Computed values

compound; case; theory; remark; ΔE_IS relative to a lone neutral passivated DB and H₂ gas [eV]; transition-state energy relative to the isolated neutral passivated site and gas-phase H₂ [eV]; energy of the reaction end point, taking the isolated charge-neutral passivated site plus H₂(g) as zero [eV]
SiO₂/Si(001) interface; Si dangling bond (backed by three Si, a centre of the Pb family) near the interface, 0.9 Å into the Si from interface 1, total charge 0, reaction: Si-H + H′2 → Si-H′ + HH′; HISS; "one path at one site in one model; the same calculation in HSE06 missed its lab check"; 0.13; 2.98; 0.25